DFT results

Within DFT-LDA, zirconium disulphide in P3̄m1 is found to have a G_Hill of 32.16 GPa, a Young's modulus (Voigt–Reuss–Hill average) of 78.25 GPa, an elastic tensor component C11 of 148.6 GPa, an elastic tensor component C12 of 30.83 GPa and an elastic tensor component C13 of 12.14 GPa.

Within MACE-MPA-0+D3(BJ) (machine-learned potential), Hf₃Si₃N₈ in C2 is found to have a G_Hill of 53.29 GPa, a Young's modulus (Voigt–Reuss–Hill average) of 145.1 GPa, a Poisson's ratio (Hill) of 0.361, a polycrystalline P-wave velocity of 5.713 km s⁻¹, a polycrystalline shear wave velocity of 2.661 km s⁻¹ and a Debye characteristic temperature from elastic data of 394.9 K.

Within PET-OMat-S (machine-learned potential), TaTi2IrO8 in Pmmm is found to have a G_Hill of 93.64 GPa, a Young's modulus (Voigt–Reuss–Hill average) of 247.3 GPa, a Poisson's ratio (Hill) of 0.320, a polycrystalline P-wave velocity of 6.920 km s⁻¹, a polycrystalline shear wave velocity of 3.559 km s⁻¹ and a Debye characteristic temperature from elastic data of 530.8 K.

ZnSnO3 in P2/c was studied in MACE-MPA-0+D3(BJ) (machine-learned potential), where its G_Hill equals 40.82 GPa, its Young's modulus (Voigt–Reuss–Hill average) equals 111.0 GPa, its Poisson's ratio (Hill) equals 0.359, its polycrystalline P-wave velocity equals 5.236 km s⁻¹, its polycrystalline shear wave velocity equals 2.454 km s⁻¹ and its Debye characteristic temperature from elastic data equals 365.7 K.

Within EAM (force field), PdAu3 in P-6m2 is found to have a G_Hill of 32.27 GPa, a Young's modulus (Voigt–Reuss–Hill average) of 91.06 GPa, an elastic tensor component C11 of 220.9 GPa, an elastic tensor component C12 of 158.5 GPa, an elastic tensor component C13 of 134.2 GPa and an elastic tensor component C33 of 241.1 GPa.

Within SevenNet-0 (machine-learned potential), Na2YTe2F in Cmmm is found to have a G_Hill of 15.89 GPa, a Young's modulus (Voigt–Reuss–Hill average) of 40.62 GPa, a Poisson's ratio (Hill) of 0.278, a polycrystalline P-wave velocity of 3.658 km s⁻¹, a polycrystalline shear wave velocity of 2.029 km s⁻¹ and a Debye characteristic temperature from elastic data of 218.2 K.

Within WC, CsMgF3 in Pm-3m is found to have a G_Hill of 40.40 GPa, a Young's modulus (Voigt–Reuss–Hill average) of 101.5 GPa, an elastic tensor component C11 of 107.5 GPa, an elastic tensor component C12 of 50.35 GPa and an elastic tensor component C44 of 50.93 GPa.

InGaAsP in R3m was studied in GGA-PBEsol, where its G_Hill equals 34.84 GPa, its Young's modulus (Voigt–Reuss–Hill average) equals 88.79 GPa, its elastic tensor component C11 equals 113.8 GPa, its elastic tensor component C12 equals 40.98 GPa, its elastic tensor component C13 equals 36.40 GPa and its elastic tensor component C33 equals 135.1 GPa.

Within PET-OMAD-S (machine-learned potential), Sr₂HfZrO₆ in Fm3̄m (5 GPa) is found to have a G_Hill of 99.52 GPa, a Young's modulus (Voigt–Reuss–Hill average) of 252.9 GPa, an elastic tensor component C11 of 384.9 GPa, an elastic tensor component C12 of 83.07 GPa and an elastic tensor component C44 of 74.85 GPa.

Within MACE-MPA-0 (machine-learned potential), AlSc₂N₃ in P3̄m1 is found to have a G_Hill of 142.6 GPa, a Young's modulus (Voigt–Reuss–Hill average) of 350.1 GPa, an elastic tensor component C11 of 421.9 GPa, an elastic tensor component C12 of 131.4 GPa, an elastic tensor component C13 of 86.75 GPa and an elastic tensor component C33 of 471.2 GPa.

Within SevenNet-0 (machine-learned potential), KTiSn₂O₆ in Amm2 is found to have a G_Hill of 14.12 GPa, a Young's modulus (Voigt–Reuss–Hill average) of 38.79 GPa, a Poisson's ratio (Hill) of 0.373, a polycrystalline P-wave velocity of 4.456 km s⁻¹, a polycrystalline shear wave velocity of 2.002 km s⁻¹ and a Debye characteristic temperature from elastic data of 248.4 K.

CoNiCu₂ in Cmmm was studied in EAM (force field), where its G_Hill equals 68.15 GPa, its Young's modulus (Voigt–Reuss–Hill average) equals 177.0 GPa, its Poisson's ratio (Hill) equals 0.298, its polycrystalline P-wave velocity equals 5.155 km s⁻¹, its polycrystalline shear wave velocity equals 2.763 km s⁻¹ and its Debye characteristic temperature from elastic data equals 408.4 K.

Sn₂HfZrO₆ in R3m was studied in SevenNet-0 (machine-learned potential), where its G_Hill equals 38.19 GPa, its Young's modulus (Voigt–Reuss–Hill average) equals 101.0 GPa, its elastic tensor component C11 equals 185.1 GPa, its elastic tensor component C12 equals 94.08 GPa, its elastic tensor component C13 equals 51.66 GPa and its elastic tensor component C33 equals 121.1 GPa.

Within vdW-DF, AgTaO3 in R-3c is found to have a G_Hill of 62.46 GPa, a Young's modulus (Voigt–Reuss–Hill average) of 166.4 GPa, a Poisson's ratio (Hill) of 0.332, a polycrystalline P-wave velocity of 5.334 km s⁻¹, a polycrystalline shear wave velocity of 2.674 km s⁻¹ and a Debye characteristic temperature from elastic data of 381.7 K.

IrNi3SiGe3 in Pm was studied in MACE-MPA-0 (machine-learned potential), where its G_Hill equals 60.91 GPa, its Young's modulus (Voigt–Reuss–Hill average) equals 159.7 GPa, its Poisson's ratio (Hill) equals 0.311, its polycrystalline P-wave velocity equals 4.924 km s⁻¹, its polycrystalline shear wave velocity equals 2.579 km s⁻¹ and its Debye characteristic temperature from elastic data equals 357.0 K.

marcasite-type RuSb2 in Pnnm was studied in r2SCAN meta-GGA, where its G_Hill equals 88.45 GPa, its Young's modulus (Voigt–Reuss–Hill average) equals 215.3 GPa, its Poisson's ratio (Hill) equals 0.217, its polycrystalline P-wave velocity equals 5.251 km s⁻¹ and its polycrystalline shear wave velocity equals 3.157 km s⁻¹.